Computed values

AgMgBeAlSe4 (space group I-4, tetragonal) by HSE → hole Fermi surface complexity factor (HSE06) 1.3, hole mass mh along the lowest-mass direction with the HSE06 hybrid functional 1.17 m_0, largest principal hole effective mass (HSE06) 1.20 m_0, minimum vertical separation between the two highest valence bands near the VBM (HSE06) 0.01 eV, assured hole Fermi surface complexity factor (HSE06) 1.3, assured m*_DOS,h (HSE06) 1.41 m_0
ZnBeS2 (space group Pmc2_1, orthorhombic) by HSE → hole Fermi surface complexity factor (HSE06) 2.0, hole mass mh along the lowest-mass direction with the HSE06 hybrid functional 0.34 m_0, largest principal hole effective mass (HSE06) 13.64 m_0, minimum vertical separation between the two highest valence bands near the VBM (HSE06) 0.25 eV, assured hole Fermi surface complexity factor (HSE06) 2.0, assured m*_DOS,h (HSE06) 1.32 m_0